First-principles data

PBE0-D3(BJ) gives gaseous SiMe3(dmae) (dmae: 2-dimethylaminoethoxo) a dipole moment of 1.62 D, a HOMO energy of -6.37 eV, a calculated HOMO-LUMO gap of 6.13 eV, a zero-point energy of 671.2 kJ/mol, a standard entropy at 298 K of 497 J/(mol K) and a harmonic wavenumber of the strongest infrared band of 858 cm-1.

ωB97X-D3(BJ) predicts that gaseous BBr2SiH2Br has a dipole moment of 1.06 D.

rev-vdW-DF2 gives gaseous Ta(C5H10N)5 (C5H10N has SMILES C1CC[N-]CC1) (from the crystal with space group P21/c, 4 formula units per primitive cell) a dipole moment of 1.02 D and a mean Ta-N bond length of 2.042 Å.

scalar-relativistic r²SCAN gives a free pair of neutral vanadium and osmium atoms (lowest electronic state found, positive when Os carries the partial positive charge) a dipole moment (0.3 Å apart) of 0.00 D, a dipole moment (0.35 Å apart) of 0.82 D, a dipole moment (0.4 Å apart) of -0.80 D, a dipole moment (0.45 Å apart) of -2.31 D, a dipole moment (0.5 Å apart) of 1.90 D and a dipole moment (0.6 Å apart) of -0.44 D.

PBE0-D3(BJ) predicts that gaseous Cr(C2H4)(CO)5 has a dipole moment of 2.66 D, a HOMO energy of -6.81 eV, a calculated HOMO-LUMO gap of 5.54 eV, a zero-point energy of 258.1 kJ/mol, a standard entropy at 298 K of 485 J/(mol K) and a harmonic wavenumber of the strongest infrared band of 2077 cm-1.

scalar-relativistic r²SCAN predicts that a free pair of neutral tungsten and mercury atoms (lowest electronic state found, positive when Hg carries the partial positive charge) has a dipole moment (1 Å apart) of -0.48 D, a dipole moment (1.1 Å apart) of -0.89 D, a dipole moment (1.2 Å apart) of -1.46 D, a dipole moment (1.3 Å apart) of -2.01 D, a dipole moment (1.4 Å apart) of -2.23 D and a dipole moment (1.5 Å apart) of -0.40 D.

ωB97X-D3(BJ) predicts that gaseous Rh(cyclo[CH2CH2CHCHCH2CHCHCH])(acac) (acac: acetylacetonate) has a dipole moment of 0.64 D.

PBE0-D3(BJ) predicts that gaseous Zr(CH2SiMe3)(NMe2)3 has a dipole moment of 2.12 D, a HOMO energy of -6.04 eV, a calculated HOMO-LUMO gap of 5.68 eV, a zero-point energy of 997.6 kJ/mol, a standard entropy at 298 K of 710 J/(mol K) and a harmonic wavenumber of the strongest infrared band of 2968 cm-1.

scalar-relativistic r²SCAN predicts that a free pair of neutral bromine and iodine atoms (lowest electronic state found, positive when I carries the partial positive charge) has a dipole moment (0.7 Å apart) of -2.07 D, a dipole moment (0.8 Å apart) of -1.68 D, a dipole moment (0.9 Å apart) of -1.40 D, a dipole moment (1 Å apart) of -1.39 D, a dipole moment (1.1 Å apart) of -1.51 D and a dipole moment (1.2 Å apart) of -1.59 D.

ωB97X-D3(BJ) gives gaseous OsO3(SiH3)(OH) (remark: a species has a lower, rearranged form) a dipole moment of 2.57 D.

ωB97M-V without VV10//ωB97X-D3(BJ) gives gaseous V(OiPr) (name: isopropoxovanadium) a dipole moment of 1.24 D.

ωB97M-V without VV10//ωB97X-D3(BJ) predicts that gaseous Co(SiCl3)(CO)4 (name: tetracarbonyl(trichlorosilyl)cobalt) has a dipole moment of 2.98 D.

ωB97M-V without VV10//ωB97X-D3(BJ) predicts that gaseous BHMe (name: hydrido(methyl)boron) has a dipole moment of 1.20 D.

scalar-relativistic r²SCAN gives an isolated pair of neutral Si and Nb atoms (lowest electronic state found, positive if the Nb end is positive) a dipole moment (0.5 Å apart) of 4.47 D, a dipole moment (0.6 Å apart) of 5.37 D, a dipole moment (0.7 Å apart) of 4.71 D, a dipole moment (0.8 Å apart) of 3.27 D, a dipole moment (0.9 Å apart) of 2.34 D and a dipole moment (1 Å apart) of 2.05 D.

ωB97M-V without VV10//ωB97X-D3(BJ) gives gaseous SnFCl3 (name: trichlorofluorotin) a dipole moment of 1.16 D.

scalar-relativistic r²SCAN predicts that a free pair of neutral manganese and germanium atoms (lowest electronic state found, positive when Ge carries the partial positive charge) has a dipole moment (0.6 Å apart) of -1.38 D, a dipole moment (0.7 Å apart) of -1.32 D, a dipole moment (0.8 Å apart) of -0.56 D, a dipole moment (0.9 Å apart) of 0.10 D, a dipole moment (1 Å apart) of 0.04 D and a dipole moment (1.1 Å apart) of -1.20 D.

ωB97M-V without VV10//ωB97X-D3(BJ) predicts that gaseous GaH3(thf) (name: trihydrido(tetrahydrofuran)gallium) has a dipole moment of 4.92 D.

ωB97X-D3(BJ) predicts that gaseous Al(SiCl3)(CH3)Cl has a dipole moment of 2.59 D.

PBE0-D3(BJ) predicts that gaseous SiI4 has a dipole moment of 0.00 D, a HOMO energy of -7.71 eV, a calculated HOMO-LUMO gap of 5.07 eV, a zero-point energy of 10.8 kJ/mol and a standard entropy at 298 K of 401 J/(mol K).

PBE0-D3(BJ) predicts that gaseous GeEt2 has a dipole moment of 1.01 D, a HOMO energy of -5.94 eV, a calculated HOMO-LUMO gap of 3.78 eV, a zero-point energy of 336.1 kJ/mol, a standard entropy at 298 K of 374 J/(mol K) and a harmonic wavenumber of the strongest infrared band of 3034 cm-1.

scalar-relativistic r²SCAN gives a free pair of neutral nickel and rubidium atoms (lowest electronic state found, positive when Rb carries the partial positive charge) a dipole moment (0.6 Å apart) of 0.86 D, a dipole moment (0.7 Å apart) of 0.64 D, a dipole moment (0.8 Å apart) of 0.73 D, a dipole moment (0.9 Å apart) of 1.92 D, a dipole moment (1 Å apart) of 2.67 D and a dipole moment (1.1 Å apart) of 3.16 D.

scalar-relativistic r²SCAN gives an isolated pair of neutral Ar and Cs atoms (lowest electronic state found, positive if the Cs end is positive) a dipole moment (0.25 Å apart) of 2.48 D, a dipole moment (0.3 Å apart) of 0.85 D, a dipole moment (0.35 Å apart) of 1.04 D, a dipole moment (0.4 Å apart) of -2.44 D, a dipole moment (0.45 Å apart) of -4.96 D and a dipole moment (0.5 Å apart) of -4.86 D.

PBE0-D3(BJ) gives gaseous YI2 a dipole moment of 2.64 D, a HOMO energy of -5.14 eV, a calculated HOMO-LUMO gap of 2.53 eV, a zero-point energy of 2.6 kJ/mol, a standard entropy at 298 K of 345 J/(mol K) and a harmonic wavenumber of the strongest infrared band of 239 cm-1.

ωB97M-V without VV10//ωB97X-D3(BJ) gives gaseous CrOBr2 (name: dibromooxochromium) a dipole moment of 0.42 D.